Computed values

[LDA] HfSnGe2Si4O16 in C2: hole mass (harmonic mean over directions) = 3.323 m_e
[PBEsol] NaLiGe2Ta2O10 in C2: hole mass (harmonic mean over directions) = 4.393 m_e
[TPSS] SnGe2O6 in C2 (remark: doubtful): hole mass (harmonic mean over directions) = 5.138 m_e
[PBEsol] AlInPSb in Cm: hole mass (harmonic mean over directions) = 0.112 m_e
[r²SCAN] YSc2In3N6 in C2/m (remark: doubtful): hole mass (harmonic mean over directions) = 0.690 m_e
[r2SCAN+rVV10] BiSbSTe2 in Cm: hole mass (harmonic mean over directions) = 0.512 m_e
[LAK] PbBiSbO3S3 in P1: hole mass (harmonic mean over directions) = 1.528 m_e
[PBE] Rh2O3(II)-type indium(III) oxide (remark: doubtful): hole mass (harmonic mean over directions) = 2.232 m_e
[revPBE] Bi3SbSe3Te3, nanosheet: hole mass (harmonic mean over directions) = 0.486 m_e
[PBEsol] CsRbSn4Cl5Br5 in P1 (remark: doubtful): hole mass (harmonic mean over directions) = 2.517 m_e
[LDA] CdInGaSe4 in I-4: hole mass (harmonic mean over directions) = 0.210 m_e
[r²SCAN] InGaAlAs3 in Imm2: hole mass (harmonic mean over directions) = 0.147 m_e
[PBE] AlInGa4N6 in Cm: hole mass (harmonic mean over directions) = 0.432 m_e, energy of mixing from InGa2N3 and AlGa2N3 in the Cmc21 structure = 15.81 meV/atom
[r²SCAN] Hf2ZrS3Se3 in Cm: hole mass (harmonic mean over directions) = 0.293 m_e
[r²SCAN] Sc2S2Se in I-4m2: hole mass (harmonic mean over directions) = 1.272 m_e
[LDA] YCl3 in C2/m: hole mass (harmonic mean over directions) = 1.379 m_e
[GLLB-SC] Bi2SeSCl2 in Pmc2_1: hole mass (harmonic mean over directions) = 0.846 m_e
[r2SCAN+rVV10] Sn4Si3GeO16 in Imm2: hole mass (harmonic mean over directions) = 1.477 m_e
[PW91] VCoNiSi3 in R3m (remark: doubtful): hole mass (harmonic mean over directions) = 1.508 m_e
[PBE] In3Al2GaN6 in P31m: hole mass (harmonic mean over directions) = 0.317 m_e, shear modulus (Hill average) = 73.20 GPa, Young's modulus (Hill average) = 188.3 GPa, highest zone-centre vibration of the computed cell = 682.7 cm⁻¹, energy of mixing from InGaN2 and InAlN2 in the P3m1 structure = -1.527 meV/atom, Poisson's ratio (Hill average) = 0.286
[LDA] MgZnCdO3 in Cm (remark: doubtful): hole mass (harmonic mean over directions) = 0.438 m_e
[vdW-DF-cx] HfZrS4 in P2/m: hole mass (harmonic mean over directions) = 0.624 m_e
[PBE] MgGeAsP in I2_12_12_1: hole mass (harmonic mean over directions) = 0.201 m_e, energy of mixing from MgGeP2 and MgGeAs2 in the I-42d structure = 4.895 meV/atom
[PBE] TiZr2SiO8 in C2/m: hole mass (harmonic mean over directions) = 2.075 m_e, highest zone-centre vibration of the computed cell = 785.7 cm⁻¹